CuBCl₄ in P-42c
functional: DD-r²SCANH with spin-orbit coupling
smallest vertical gap relative to the band gap E_g, both from DD-r2SCANH: 0.14 eV

Cd₅Te₄Se in P3m1
functional: DD-r²SCANH with spin-orbit coupling
smallest vertical gap relative to the band gap E_g, both from DD-r2SCANH: 0.00 eV

AgPO₄ in C2/c
functional: DD-r²SCANH with spin-orbit coupling
smallest vertical gap relative to the band gap E_g, both from DD-r2SCANH: 0.01 eV

Na₂MgSn₂S₆ in C2/m
functional: DD-r²SCANH with spin-orbit coupling
smallest vertical gap relative to the band gap E_g, both from DD-r2SCANH: 0.27 eV